First-principles data

At the r2SCAN molecular dynamics level, one impact of a neutral 14 eV Ar atom on graphite(0001) slab (incident at 45° from the normal, on a line that passes 1.47 Å from C at the top and 0.92 Å from C at the top, slab at 0 K) (remark: one trajectory, not a mean) shows a greatest depth of the Ar (below the host's highest atom, negative above it) of -1.62 Å, a closest approach of the projectile to any C atom of 2.02 Å and a greatest recoil energy of any of the slab's C atoms of 1.29 eV.
According to r2SCAN molecular dynamics, one impact of a neutral 50 eV Ar atom on pristine monoclinic HfO2(-111) (incident along the normal, on a line that passes 0.80 Å from O 1.2 Å below the top and 1.59 Å from Hf 1.2 Å below the top, slab at 0 K) (remark: one trajectory, not a mean) has a greatest depth of the Ar (below the host's highest atom, negative above it) of 2.99 Å, a closest approach of the projectile to any Hf atom of 1.71 Å, a closest approach of the projectile to any O atom of 1.51 Å, a greatest recoil energy of any of the slab's O atoms of 14.25 eV and a greatest recoil energy of any of the slab's Hf atoms of 4.91 eV.